Calculated properties

| Compound | Symmetry | experimental value | Functional | Result |
|---|---|---|---|---|
| ZrP2Se6 | P4_2/m | - | r2SCAN+rVV10 shifted to the HSE06 gap | static refractive index n(0) 2.79; high-frequency dielectric constant 7.81; refractive index n (λ = 589 nm) 3.29; Δn(λ → ∞) 0.359; refractive-index anisotropy at 589 nm 0.479; optical absorption edge at 1 μm⁻¹ (direct transitions only) 1.94 eV |
| calcium chromium selenide CaCr2Se4 | P2/m | - | r2SCAN shifted to the HSE06 gap | static refractive index n(0) 2.87; high-frequency dielectric constant 8.25; refractive index n (λ = 589 nm) 3.25; Δn(λ → ∞) 0.267; refractive-index anisotropy at 589 nm 0.649; optical absorption edge at 1 μm⁻¹ (direct transitions only) 1.70 eV |
| Na2CdMnCl6 | R3 | - | r2SCAN+U shifted to the HSE06 gap | static refractive index n(0) 1.74; high-frequency dielectric constant 3.04; refractive index n (λ = 589 nm) 1.78; Δn(λ → ∞) 0.002; refractive-index anisotropy at 589 nm 0.001; Abbe no. 34 |
| potassium plutonium chloride K2Pu3Cl8 | C2/m | - | r2SCAN+rVV10 shifted to the HSE06 gap | static refractive index n(0) 2.93; high-frequency dielectric constant 8.56; refractive index n (λ = 589 nm) 1.50; Δn(λ → ∞) 1.843; refractive-index anisotropy at 589 nm 0.615; optical absorption edge at 1 μm⁻¹ (direct transitions only) 0.52 eV |
| cesium thallium selenide Cs3TlSe3 | C2/m | - | r2SCAN+rVV10 shifted to the HSE06 gap | static refractive index n(0) 2.12; high-frequency dielectric constant 4.51; refractive index n (λ = 589 nm) 2.32; Δn(λ → ∞) 0.141; refractive-index anisotropy at 589 nm 0.203; optical absorption edge at 1 μm⁻¹ (direct transitions only) 2.52 eV |
| CaTlTeBr | R3m | - | r2SCAN+rVV10 shifted to the HSE06 gap | static refractive index n(0) 2.41; high-frequency dielectric constant 5.82; refractive index n (λ = 589 nm) 2.62; Δn(λ → ∞) 0.023; refractive-index anisotropy at 589 nm 0.012; Abbe no. 8.6 |
| Ba3CdRuO6 | R-3c | - | r2SCAN shifted to the HSE06 gap | static refractive index n(0) 2.22; high-frequency dielectric constant 4.91; refractive index n (λ = 589 nm) 2.88; Δn(λ → ∞) 0.293; refractive-index anisotropy at 589 nm 1.367; optical absorption edge at 1 μm⁻¹ (direct transitions only) 1.90 eV |
| Na3PuBr7 | Cm | - | r2SCAN+rVV10 shifted to the HSE06 gap | static refractive index n(0) 1.88; high-frequency dielectric constant 3.55; refractive index n (λ = 589 nm) 2.01; Δn(λ → ∞) 0.050; refractive-index anisotropy at 589 nm 0.218; optical absorption edge at 1 μm⁻¹ (direct transitions only) 1.63 eV |
| Ba2Sb2Se5 | P2_1 | - | r2SCAN+rVV10 shifted to the HSE06 gap | static refractive index n(0) 3.00; high-frequency dielectric constant 8.97; refractive index n (λ = 589 nm) 3.39; Δn(λ → ∞) 0.107; refractive-index anisotropy at 589 nm 1.030; optical absorption edge at 1 μm⁻¹ (direct transitions only) 1.69 eV |
| C18H14O4 | P-1 | - | r2SCAN+rVV10 shifted to the HSE06 gap | static refractive index n(0) 1.83; high-frequency dielectric constant 3.36; refractive index n (λ = 589 nm) 1.91; Δn(λ → ∞) 0.482; refractive-index anisotropy at 589 nm 0.581; Abbe no. 12 |
| RbHgFe2Br8 | P-1 | - | r2SCAN+U+rVV10 shifted to the HSE06 gap | static refractive index n(0) 1.97; high-frequency dielectric constant 3.87; refractive index n (λ = 589 nm) 2.07; Δn(λ → ∞) 0.033; refractive-index anisotropy at 589 nm 0.127; optical absorption edge at 1 μm⁻¹ (direct transitions only) 1.92 eV |
| ordered In0.75Al1.25O3 | Ia-3d | - | r2SCAN shifted to the HSE06 gap | static refractive index n(0) 1.85; high-frequency dielectric constant 3.41; refractive index n (λ = 589 nm) 1.87; Abbe no. 42; optical absorption edge at 1 μm⁻¹ (direct transitions only) 4.82 eV; calculated onset energy in excess of the band gap Eg 0.61 eV |
| rubidium lanthanum actinium selenide Rb2LaAcSe4 | P2/m | - | r2SCAN+rVV10 shifted to the HSE06 gap | static refractive index n(0) 2.19; high-frequency dielectric constant 4.81; refractive index n (λ = 589 nm) 2.32; Δn(λ → ∞) 0.108; refractive-index anisotropy at 589 nm 0.142; Abbe no. 12 |
| dolomite CaMg(CO3)2 | R-3 | refractive index = 1.62 (dolomite, single average value for birefringent mineral powder), size of the birefringence = 0.177 (dolomite) | r2SCAN shifted to the HSE06 gap | static refractive index n(0) 1.63; high-frequency dielectric constant 2.64; refractive index n (λ = 589 nm) 1.64; Δn(λ → ∞) 0.170; refractive-index anisotropy at 589 nm 0.177; Abbe no. 71 |
| C12H14ClN5O4 | P-1 | - | r2SCAN+rVV10 shifted to the HSE06 gap | static refractive index n(0) 1.74; high-frequency dielectric constant 3.03; refractive index n (λ = 589 nm) 1.78; Δn(λ → ∞) 0.337; refractive-index anisotropy at 589 nm 0.389; Abbe no. 23 |
| cesium gold germanide Cs3AuGe4 | Pmmn | - | r2SCAN shifted to the HSE06 gap | static refractive index n(0) 2.94; high-frequency dielectric constant 8.67; refractive index n (λ = 589 nm) 3.29; Δn(λ → ∞) 0.875; refractive-index anisotropy at 589 nm 0.952; optical absorption edge at 1 μm⁻¹ (direct transitions only) 1.45 eV |
| Cs2CaZn2O4 | C2/m | - | r2SCAN shifted to the HSE06 gap | static refractive index n(0) 1.87; high-frequency dielectric constant 3.49; refractive index n (λ = 589 nm) 1.91; Δn(λ → ∞) 0.038; refractive-index anisotropy at 589 nm 0.040; Abbe no. 29 |
| NaLiMoBr6 | P-31c | - | r2SCAN+U+rVV10 shifted to the HSE06 gap | static refractive index n(0) 2.26; high-frequency dielectric constant 5.11; refractive index n (λ = 589 nm) 1.95; Δn(λ → ∞) 0.109; refractive-index anisotropy at 589 nm 0.066; optical absorption edge at 1 μm⁻¹ (direct transitions only) 1.23 eV |
| lithium magnesium hydride Li2Mg5H12 | C2/m | - | r2SCAN shifted to the HSE06 gap | static refractive index n(0) 1.93; high-frequency dielectric constant 3.74; refractive index n (λ = 589 nm) 2.00; Δn(λ → ∞) 0.033; refractive-index anisotropy at 589 nm 0.039; Abbe no. 21 |
| CsPaH2Br8 | P-1 | - | r2SCAN+rVV10 shifted to the HSE06 gap | static refractive index n(0) 1.86; high-frequency dielectric constant 3.45; refractive index n (λ = 589 nm) 1.92; Δn(λ → ∞) 0.077; refractive-index anisotropy at 589 nm 0.082; Abbe no. 18 |
| cesium uranium iodide CsUI6 | R-3 | - | r2SCAN+U shifted to the HSE06 gap | static refractive index n(0) 2.15; high-frequency dielectric constant 4.61; refractive index n (λ = 589 nm) 2.19; Δn(λ → ∞) 0.027; refractive-index anisotropy at 589 nm 0.498; optical absorption edge at 1 μm⁻¹ (direct transitions only) 1.89 eV |
| cesium scandium chloride CsSc2Cl7 | P2_1/m | - | r2SCAN+rVV10 shifted to the HSE06 gap | static refractive index n(0) 1.79; high-frequency dielectric constant 3.19; refractive index n (λ = 589 nm) 1.82; Δn(λ → ∞) 0.071; refractive-index anisotropy at 589 nm 0.081; Abbe no. 31 |
| sodium lead bismuth chloride NaPb2BiCl8 | P2/m | - | r2SCAN+rVV10 shifted to the HSE06 gap | static refractive index n(0) 1.99; high-frequency dielectric constant 3.94; refractive index n (λ = 589 nm) 2.06; Δn(λ → ∞) 0.033; refractive-index anisotropy at 589 nm 0.031; Abbe no. 18 |
| lithium niobium oxide LiNb13O33 | C2/m | - | r2SCAN shifted to the HSE06 gap | static refractive index n(0) 2.15; high-frequency dielectric constant 4.61; refractive index n (λ = 589 nm) 2.22; Δn(λ → ∞) 0.079; refractive-index anisotropy at 589 nm 0.092; Abbe no. 21 |
| rhombohedral samarium oxide fluoride | - | SmOF (phase not stated): refractive index = 1.82 (at 589 nm) | r2SCAN shifted to the HSE06 gap | static refractive index n(0) 1.80; high-frequency dielectric constant 3.24; refractive index n (λ = 589 nm) 1.82; Δn(λ → ∞) 0.029; refractive-index anisotropy at 589 nm 0.031; Abbe no. 56 |
| silver neptunium iodide Ag2NpI6 | R3 | - | r2SCAN+rVV10 shifted to the HSE06 gap | static refractive index n(0) 2.41; high-frequency dielectric constant 5.81; refractive index n (λ = 589 nm) 2.31; Δn(λ → ∞) 0.026; refractive-index anisotropy at 589 nm 0.189; optical absorption edge at 1 μm⁻¹ (direct transitions only) 1.64 eV |
| KNa2PuO5 | Immm | - | r2SCAN shifted to the HSE06 gap | static refractive index n(0) 1.94; high-frequency dielectric constant 3.78; refractive index n (λ = 589 nm) 2.03; Δn(λ → ∞) 0.039; refractive-index anisotropy at 589 nm 0.010; Abbe no. 13 |
| Y9InSi3S21 | R3 | - | r2SCAN shifted to the HSE06 gap | static refractive index n(0) 2.52; high-frequency dielectric constant 6.35; refractive index n (λ = 589 nm) 2.65; Δn(λ → ∞) 0.006; refractive-index anisotropy at 589 nm 0.004; Abbe no. 15 |
| scandium dihydrogen phosphate | R3c | - | r2SCAN shifted to the HSE06 gap | static refractive index n(0) 1.51; high-frequency dielectric constant 2.29; refractive index n (λ = 589 nm) 1.53; Δn(λ → ∞) 0.031; refractive-index anisotropy at 589 nm 0.031; Abbe no. 69 |
| SrCs2P2O7 | C2/c | - | r2SCAN shifted to the HSE06 gap | static refractive index n(0) 1.62; high-frequency dielectric constant 2.64; refractive index n (λ = 589 nm) 1.64; Δn(λ → ∞) 0.030; refractive-index anisotropy at 589 nm 0.032; Abbe no. 72 |
| digallium trisulfide | I4_1md | Ga2S3 (β, monoclinic, Cc): size of the birefringence = 0.0239 (single crystal); Ga2S3 (γ, F-43m): electronic permittivity = 5.8 (298 K, infrared reflectivity) | r2SCAN+rVV10 shifted to the HSE06 gap | static refractive index n(0) 2.22; high-frequency dielectric constant 4.92; refractive index n (λ = 589 nm) 2.30; Δn(λ → ∞) 0.013; refractive-index anisotropy at 589 nm 0.010; Abbe no. 20 |
| lithium bismuth neptunium selenide Li3Bi2NpSe6 | C2/m | - | r2SCAN shifted to the HSE06 gap | static refractive index n(0) 2.89; high-frequency dielectric constant 8.36; refractive index n (λ = 589 nm) 3.19; Δn(λ → ∞) 0.090; refractive-index anisotropy at 589 nm 0.116; optical absorption edge at 1 μm⁻¹ (direct transitions only) 2.56 eV |